InCuAg2 (space group P3m1, #156), +0.75% biaxial strain in the (0001) plane
functional: GGA-PBEsol
remark: doubtful: the k-mesh, or the interpolation on it, may be too coarse
DOS near E_F (about ±0.2 eV): 0.306 states/eV per atom